DFT results

Task: estimate the LDA result for a sheet of NbMoSe4 (+2.25% biaxial strain in its plane).
Answer: WF 5.8 eV

Task: estimate the PBEsol result for a 2D sheet of NbMoS4.
Answer: WF 6.1 eV

Task: estimate the LDA result for a sheet of NiOCl (on the lattice of CrOCl).
Answer: WF 6.2 eV

Q: What does revPBE give for a 2D sheet of MoReS2Se2?
A: The WF is 4.2 eV.

Q: What does r2SCAN give for a 2D sheet of TiSnSe4 (lattice parameters set to HfSnSe4 values)?
A: The WF is 6.0 eV.

Q: What does AM05 give for a 2D sheet of Sn2S3Se (lattice parameters set to Mo2S3Se values) (remark: doubtful)?
A: The WF is 5.3 eV.

Q: What does PBEsol give for a sheet of SnGa2Te4?
A: The WF is 4.9 eV.

Task: estimate the PBE result for a sheet of NbTeSe (remark: doubtful).
Answer: WF 5.1 eV

Q: What does vdW-DF give for a sheet of MoVS4 (+2% uniaxial strain in its plane, at right angles to a shortest lattice vector)?
A: The WF is 6.1 eV.

Task: estimate the MS2 result for a 2D sheet of vanadium diselenide (VSe2).
Answer: WF 5.2 eV

Q: What does SCAN give for a sheet of HfZrTaSe6?
A: The WF is 5.0 eV.

Task: estimate the LDA result for a 2D sheet of zirconium ditelluride (ZrTe2) (+1% uniaxial strain along the shortest lattice vector).
Answer: WF 5.1 eV